DFT results

We ran PBE on a (010) film of Y3Sc2InN6 (about 7 Å thick ({110} on the underlying tetragonal axes)) and found that its lattice constant a is 4.728 Å, its lattice constant b is 4.758 Å, its mean distance to the nearest neighbour is 2.310 Å and its height between the outermost atoms is 4.815 Å.